Simulation summary

GGA-PBEsol gives SrSn<sub>3</sub>Se<sub>4</sub> (space group Cmmm) a Voigt–Reuss–Hill shear modulus of 27.42 GPa, an isotropic Young's modulus in the Voigt–Reuss–Hill (VRH) scheme of 70.15 GPa, a polycrystalline Poisson's ratio ν (Hill average) of 0.279, a longitudinal sound velocity v<sub>l</sub> (polycrystalline) of 3.947 km s⁻¹, a speed of sound (shear waves, polycrystal) of 2.184 km s⁻¹ and a Debye temperature from elastic constants of 240.2 K.

SevenNet-0 (machine-learned potential) gives Ti<sub>3</sub>MoC<sub>4</sub> (space group R-3m) a Voigt–Reuss–Hill shear modulus of 122.9 GPa, an isotropic Young's modulus in the Voigt–Reuss–Hill (VRH) scheme of 321.1 GPa, a stiffness matrix element C11 of 432.2 GPa, a stiffness matrix element C12 of 185.1 GPa, a stiffness matrix element C13 of 210.9 GPa and a stiffness matrix element C33 of 411.4 GPa.

B3LYP gives CaFeS<sub>2</sub>O<sub>8</sub> (space group C2/m) a Voigt–Reuss–Hill shear modulus of 32.32 GPa, an isotropic Young's modulus in the Voigt–Reuss–Hill (VRH) scheme of 81.23 GPa, a maximum site-projected spin moment of 3.568 Bohr magnetons, a polycrystalline Poisson's ratio ν (Hill average) of 0.257, a longitudinal sound velocity v<sub>l</sub> (polycrystalline) of 5.720 km s⁻¹ and a speed of sound (shear waves, polycrystal) of 3.273 km s⁻¹.

PET-OMAD-S (machine-learned potential) gives CaMg<sub>2</sub>ZnBi<sub>2</sub>N<sub>6</sub> (space group P1) a Voigt–Reuss–Hill shear modulus of 42.22 GPa, an isotropic Young's modulus in the Voigt–Reuss–Hill (VRH) scheme of 111.5 GPa, a highest Γ-point phonon frequency of the simulation cell of 653.1 cm-1, an E<sub>mix</sub> (ref. CaMg<sub>3</sub>Bi<sub>2</sub>N<sub>6</sub> and CaZn<sub>3</sub>Bi<sub>2</sub>N<sub>6</sub>, both P1) of 4.924 meV per atom, a polycrystalline Poisson's ratio ν (Hill average) of 0.321 and a longitudinal sound velocity v<sub>l</sub> (polycrystalline) of 5.154 km s⁻¹.

GGA-PBEsol predicts that K<sub>2</sub>SrI<sub>4</sub> (space group C2/m) has a Voigt–Reuss–Hill shear modulus of 3.80 GPa, an isotropic Young's modulus in the Voigt–Reuss–Hill (VRH) scheme of 10.03 GPa, a polycrystalline Poisson's ratio ν (Hill average) of 0.318, a longitudinal sound velocity v<sub>l</sub> (polycrystalline) of 1.996 km s⁻¹ and a speed of sound (shear waves, polycrystal) of 1.031 km s⁻¹.

PET-OMat-S (machine-learned potential) gives Mg2HfZrN4 (space group P2/m) a Voigt–Reuss–Hill shear modulus of 123.7 GPa, an isotropic Young's modulus in the Voigt–Reuss–Hill (VRH) scheme of 300.5 GPa, a polycrystalline Poisson's ratio ν (Hill average) of 0.215, a longitudinal sound velocity v<sub>l</sub> (polycrystalline) of 7.094 km s⁻¹, a speed of sound (shear waves, polycrystal) of 4.276 km s⁻¹ and a Debye temperature from elastic constants of 623.9 K.

GGA-PBEsol gives ordered In<sub>2</sub>Si<sub>0.5</sub>Ge<sub>1.5</sub>O<sub>7</sub> (space group P1) a Voigt–Reuss–Hill shear modulus of 51.28 GPa, an isotropic Young's modulus in the Voigt–Reuss–Hill (VRH) scheme of 135.8 GPa, a highest Γ-point phonon frequency of the simulation cell of 1086 cm-1, a polycrystalline Poisson's ratio ν (Hill average) of 0.324, a longitudinal sound velocity v<sub>l</sub> (polycrystalline) of 5.955 km s⁻¹ and a speed of sound (shear waves, polycrystal) of 3.037 km s⁻¹.

PET-OMAD-S (machine-learned potential) predicts that YNbO<sub>4</sub> (space group P2/c) has a Voigt–Reuss–Hill shear modulus of 66.96 GPa, an isotropic Young's modulus in the Voigt–Reuss–Hill (VRH) scheme of 175.6 GPa, a polycrystalline Poisson's ratio ν (Hill average) of 0.311, a longitudinal sound velocity v<sub>l</sub> (polycrystalline) of 6.574 km s⁻¹, a speed of sound (shear waves, polycrystal) of 3.442 km s⁻¹ and a Debye temperature from elastic constants of 500.2 K.

MACE-MPA-0 (machine-learned potential) predicts that MgTa<sub>2</sub>O<sub>6</sub> (space group C2/m) has a Voigt–Reuss–Hill shear modulus of 50.07 GPa, an isotropic Young's modulus in the Voigt–Reuss–Hill (VRH) scheme of 129.9 GPa, a polycrystalline Poisson's ratio ν (Hill average) of 0.297, a longitudinal sound velocity v<sub>l</sub> (polycrystalline) of 4.994 km s⁻¹, a speed of sound (shear waves, polycrystal) of 2.681 km s⁻¹ and a Debye temperature from elastic constants of 381.3 K.

SevenNet-0+D3(BJ) (machine-learned potential) predicts that Li<sub>6</sub>PO<sub>5</sub>I (space group F-43m) has a Voigt–Reuss–Hill shear modulus of 31.32 GPa, an isotropic Young's modulus in the Voigt–Reuss–Hill (VRH) scheme of 80.46 GPa, a stiffness matrix element C11 of 105.1 GPa, a stiffness matrix element C12 of 40.71 GPa, a stiffness matrix element C44 of 30.75 GPa and a polycrystalline Poisson's ratio ν (Hill average) of 0.284.

DFT-LDA predicts that ordered GeTe<sub>0.75</sub>Se<sub>0.25</sub> (space group R3m) has a Voigt–Reuss–Hill shear modulus of 35.34 GPa, an isotropic Young's modulus in the Voigt–Reuss–Hill (VRH) scheme of 85.48 GPa, a stiffness matrix element C11 of 108.8 GPa, a stiffness matrix element C12 of 21.75 GPa, a stiffness matrix element C13 of 32.09 GPa and a stiffness matrix element C33 of 62.21 GPa.

SevenNet-0 (machine-learned potential) gives NiPt2Cu (space group Pmmm) a Voigt–Reuss–Hill shear modulus of 57.71 GPa, an isotropic Young's modulus in the Voigt–Reuss–Hill (VRH) scheme of 157.9 GPa, a polycrystalline Poisson's ratio ν (Hill average) of 0.368, a longitudinal sound velocity v<sub>l</sub> (polycrystalline) of 4.219 km s⁻¹, a speed of sound (shear waves, polycrystal) of 1.929 km s⁻¹ and a Debye temperature from elastic constants of 270.4 K.

PET-MAD-S 1.6 (machine-learned potential) gives BaPbF6 (space group R-3) a Voigt–Reuss–Hill shear modulus of 23.15 GPa, an isotropic Young's modulus in the Voigt–Reuss–Hill (VRH) scheme of 58.68 GPa, a stiffness matrix element C11 of 79.36 GPa, a stiffness matrix element C12 of 23.62 GPa, a stiffness matrix element C13 of 15.35 GPa and a stiffness matrix element C33 of 113.1 GPa.

SevenNet-0 (machine-learned potential) predicts that K<sub>3</sub>YLu<sub>2</sub>Te<sub>6</sub> (space group C2/m) has a Voigt–Reuss–Hill shear modulus of 12.67 GPa, an isotropic Young's modulus in the Voigt–Reuss–Hill (VRH) scheme of 32.38 GPa, a highest Γ-point phonon frequency of the simulation cell of 140.0 cm-1, an E<sub>mix</sub> (ref. KLuTe<sub>2</sub> and KYTe<sub>2</sub>, both R-3m) of 0.033 meV per atom, a polycrystalline Poisson's ratio ν (Hill average) of 0.278 and a longitudinal sound velocity v<sub>l</sub> (polycrystalline) of 2.825 km s⁻¹.

PET-MAD-S 1.6 (machine-learned potential) gives Al4NAs2P (space group P3m1) a Voigt–Reuss–Hill shear modulus of 37.91 GPa, an isotropic Young's modulus in the Voigt–Reuss–Hill (VRH) scheme of 99.52 GPa, a stiffness matrix element C11 of 128.4 GPa, a stiffness matrix element C12 of 73.69 GPa, a stiffness matrix element C13 of 52.56 GPa and a stiffness matrix element C33 of 186.4 GPa.

DFT-LDA gives SnGe3Si6 (space group Imm2) a Voigt–Reuss–Hill shear modulus of 55.14 GPa, an isotropic Young's modulus in the Voigt–Reuss–Hill (VRH) scheme of 135.4 GPa, a polycrystalline Poisson's ratio ν (Hill average) of 0.228, a Vickers hardness (empirical model) of 8.327 GPa, a longitudinal sound velocity v<sub>l</sub> (polycrystalline) of 6.308 km s⁻¹ and a speed of sound (shear waves, polycrystal) of 3.744 km s⁻¹.